DFT results

tetragonal RbCs3Te2 [P-4m2] by LDA -> bulk modulus 14 GPa
tetragonal ZnBeS2 [I-42d] by PET-OMAD-S (machine-learned potential) -> bulk modulus 84 GPa
rhombohedral GaZr2N [R-3m] by PBEsol -> bulk modulus 154 GPa
monoclinic Nb7Ta2 [C2/m] by PET-MAD-S 1.6 (machine-learned potential) -> bulk modulus 111 GPa
trigonal Al3Ga3N2As4 [P3m1] by MACE-MPA-0 (machine-learned potential) -> bulk modulus 77 GPa
rhombohedral ZnGaPdLa [R3m] by PBEsol -> bulk modulus 84 GPa
Ta3Cu2 [I4/mmm] by BEEF-vdW -> bulk modulus 174 GPa
orthorhombic Ga2SiO5 [Pnnm] by SevenNet-0 (machine-learned potential) -> bulk modulus 120 GPa
tetragonal RuSr2N2 [I4/mmm] by PBEsol -> bulk modulus 73 GPa
tetragonal In3CdBa [I-4m2] by MACE-MPA-0 (machine-learned potential) -> bulk modulus 33 GPa
cubic Al2PtTi [Fm-3m] by PET-OMat-S (machine-learned potential) -> bulk modulus 137 GPa
Ti3V3Mo2WCo3 [Imm2] by PBEsol -> bulk modulus 219 GPa
monoclinic NaKTeBr2Cl4 [C2] by PBEsol -> bulk modulus 11 GPa
tetragonal CaCu2SiS4 [I-42m] by PET-OMAD-S (machine-learned potential) -> bulk modulus 64 GPa
BeHg2O3 [Imm2] by MACE-MPA-0+D3(BJ) (machine-learned potential) -> bulk modulus 117 GPa
orthorhombic IrVZr [Imma] by PET-OMat-S (machine-learned potential) -> bulk modulus 187 GPa
Sc2YAlO6 [R-3] by PET-MAD-S 1.6+D3(BJ) (machine-learned potential) -> bulk modulus 161 GPa
Hf4AuC2S [P-6m2] by PBEsol -> bulk modulus 180 GPa
tetragonal Ga4Ta2Sc [I4/mmm] by PBEsol -> bulk modulus 138 GPa
cubic ZnCuYMg [F-43m] by PBEsol -> bulk modulus 72 GPa
Ga7P3Bi2Sb2 [R3m] by PBEsol -> bulk modulus 57 GPa
orthorhombic PtY2Si [Amm2] by PET-OMAD-S (machine-learned potential) -> bulk modulus 93 GPa
trigonal CdAl2Pd9 [P-3m1] by PBEsol -> bulk modulus 183 GPa
tetragonal HgPtTi [P4/nmm] by PBEsol -> bulk modulus 129 GPa